DFT results

TaFe₂Pt (I-4m2) was studied in DFT-r2SCAN, where its mean Bader atomic volume of tantalum equals 13.2 Å3, its mean Bader atomic volume of iron equals 11.7 Å3 and its mean Bader atomic volume of platinum equals 19.6 Å3.
BaCuAgGe₂ (I-4m2) was studied in DFT-r2SCAN, where its mean Bader atomic volume of barium equals 25.1 Å3, its mean Bader atomic volume of copper equals 16.9 Å3, its mean Bader atomic volume of silver equals 20.8 Å3 and its mean Bader atomic volume of germanium equals 22.5 Å3.
BaSrPI (R3m) was studied in r2SCAN+rVV10, where its mean Bader atomic volume of barium equals 29.7 Å3, its mean Bader atomic volume of strontium equals 21.1 Å3, its mean Bader atomic volume of phosphorus equals 43.6 Å3 and its mean Bader atomic volume of iodine equals 53.2 Å3.
LaCuAlSi₂ (I-4m2) was studied in DFT-r2SCAN, where its mean Bader atomic volume of lanthanum equals 21.4 Å3, its mean Bader atomic volume of copper equals 15.1 Å3, its mean Bader atomic volume of aluminum equals 7.8 Å3 and its mean Bader atomic volume of silicon equals 23.2 Å3.
Zr2Rh2In (P4/mbm) was studied in DFT-r2SCAN, where its mean Bader atomic volume of zirconium equals 13.8 Å3, its mean Bader atomic volume of rhodium equals 21.7 Å3 and its mean Bader atomic volume of indium equals 22.3 Å3.
Within DFT-r2SCAN, Zr₂TiAgC (P4/mmm) is found to have a mean Bader atomic volume of zirconium of 15.2 Å3, a mean Bader atomic volume of titanium of 12.2 Å3, a mean Bader atomic volume of silver of 29.2 Å3 and a mean Bader atomic volume of carbon of 14.7 Å3.
Within DFT-r2SCAN, NaTl₂YF₆ (C2/m) is found to have a mean Bader atomic volume of sodium of 7.8 Å3, a mean Bader atomic volume of thallium of 28.4 Å3, a mean Bader atomic volume of yttrium of 12.0 Å3 and a mean Bader atomic volume of fluorine of 15.7 Å3.
Within DFT-r2SCAN, MgPd₆Au₅ (Cmmm) is found to have a mean Bader atomic volume of magnesium of 5.6 Å3, a mean Bader atomic volume of palladium of 16.5 Å3 and a mean Bader atomic volume of gold of 17.9 Å3.
Within DFT-r2SCAN, La₂Mg₃Cu₂ (C2/m) is found to have a mean Bader atomic volume of lanthanum of 26.5 Å3, a mean Bader atomic volume of magnesium of 16.8 Å3 and a mean Bader atomic volume of copper of 31.5 Å3.
Within r2SCAN+rVV10, Ba₂InSnTe₅ (Cmc2₁) is found to have a mean Bader atomic volume of barium of 28.5 Å3, a mean Bader atomic volume of indium of 23.5 Å3, a mean Bader atomic volume of tin of 24.8 Å3 and a mean Bader atomic volume of tellurium of 43.9 Å3.
Within r2SCAN+rVV10, C₁₂H₁₂Br₄O₂ (C2/c) is found to have a mean Bader atomic volume of carbon of 8.8 Å3, a mean Bader atomic volume of hydrogen of 6.5 Å3, a mean Bader atomic volume of oxygen of 13.3 Å3 and a mean Bader atomic volume of bromine of 35.3 Å3.
Within DFT-r2SCAN, Y₁₂Si₅S₂₈ (P1) is found to have a mean Bader atomic volume of yttrium of 14.5 Å3, a mean Bader atomic volume of silicon of 5.5 Å3 and a mean Bader atomic volume of sulfur of 26.8 Å3.
FrCrF₅ (Pnma) was studied in r2SCAN+U, where its mean Bader atomic volume of francium equals 39.2 Å3, its mean Bader atomic volume of chromium equals 6.5 Å3 and its mean Bader atomic volume of fluorine equals 15.3 Å3.
Within r2SCAN+rVV10, (H₃O)UO₂(HSeO₃)(SeO₄) (P2₁/c) is found to have a mean Bader atomic volume of uranium of 14.6 Å3, a mean Bader atomic volume of hydrogen of 1.6 Å3, a mean Bader atomic volume of selenium of 12.8 Å3 and a mean Bader atomic volume of oxygen of 16.2 Å3.
Within DFT-r2SCAN, Zr₃Al₃N (Fd-3m) is found to have a mean Bader atomic volume of zirconium of 15.5 Å3, a mean Bader atomic volume of aluminum of 18.9 Å3 and a mean Bader atomic volume of nitrogen of 12.2 Å3.
Within DFT-r2SCAN, ScZrRhIr (F-43m) is found to have a mean Bader atomic volume of scandium of 9.9 Å3, a mean Bader atomic volume of zirconium of 12.9 Å3, a mean Bader atomic volume of rhodium of 21.1 Å3 and a mean Bader atomic volume of iridium of 25.0 Å3.
Ca₂LaAg (P4mm) was studied in DFT-r2SCAN, where its mean Bader atomic volume of calcium equals 26.9 Å3, its mean Bader atomic volume of lanthanum equals 42.3 Å3 and its mean Bader atomic volume of silver equals 40.8 Å3.
Ti5Pt (Cmmm) was studied in DFT-r2SCAN, where its mean Bader atomic volume of titanium equals 14.5 Å3 and its mean Bader atomic volume of platinum equals 27.1 Å3.
Fe₄Rh₃Ir (Pmmm) was studied in DFT-r2SCAN, where its mean Bader atomic volume of iron equals 10.1 Å3, its mean Bader atomic volume of rhodium equals 16.3 Å3 and its mean Bader atomic volume of iridium equals 18.4 Å3.
C₆H₁₆Br₄N₂Pb (P2₁/c) was studied in r2SCAN+rVV10, where its mean Bader atomic volume of nitrogen equals 12.8 Å3, its mean Bader atomic volume of hydrogen equals 5.6 Å3, its mean Bader atomic volume of lead equals 24.7 Å3, its mean Bader atomic volume of carbon equals 10.5 Å3 and its mean Bader atomic volume of bromine equals 41.9 Å3.
Within DFT-r2SCAN, Mg₁₄CoNi (Amm2) is found to have a mean Bader atomic volume of magnesium of 15.8 Å3, a mean Bader atomic volume of cobalt of 51.2 Å3 and a mean Bader atomic volume of nickel of 46.5 Å3.
Within DFT-r2SCAN, SrCo6As4 (P-6m2) is found to have a mean Bader atomic volume of strontium of 15.2 Å3, a mean Bader atomic volume of cobalt of 11.6 Å3 and a mean Bader atomic volume of arsenic of 17.0 Å3.
TiV₃W₂ (P-3m1) was studied in DFT-r2SCAN, where its mean Bader atomic volume of titanium equals 11.0 Å3, its mean Bader atomic volume of vanadium equals 12.4 Å3 and its mean Bader atomic volume of tungsten equals 20.7 Å3.
Within r2SCAN+rVV10, Na2ScPuTe4 (P2/m) is found to have a mean Bader atomic volume of sodium of 10.1 Å3, a mean Bader atomic volume of scandium of 12.2 Å3, a mean Bader atomic volume of plutonium of 22.8 Å3 and a mean Bader atomic volume of tellurium of 47.2 Å3.